C14 Laves phase TiCr2 by LAK (remark: in its own antiferromagnetic order) → magnetic moment 0.00 μB/atom
C15 GdIr2 by optB86b-vdW → magnetic moment 2.34 μB/atom [experimental value: saturation moment per atom = 2.3 μB (MgCu2 type, 0 K)]
Heusler Ni2VGa by PBEsol → magnetic moment 0.00 μB/atom
perovskite gadolinium scandium oxide by RPBE (remark: in its own antiferromagnetic order) → magnetic moment 0.00 μB/atom